According to Boltzmann equation in PET-MAD, on a structure that the potential relaxed and DFT didn't, orthorhombic CsRbYF5 in C2221, orthorhombic (temperature: 200) has a share of the lattice thermal conductivity that is tunnelling between modes at 200 K by the Boltzmann equation in a learned potential of 36 %, a share of the heat-carrying phonons' scattering that is by four-phonon collisions at 200 K by the Boltzmann equation in a learned potential of 14 % and a free path beyond which half of the heat is carried at 200 K by the Boltzmann equation in a learned potential of 2.7 nm.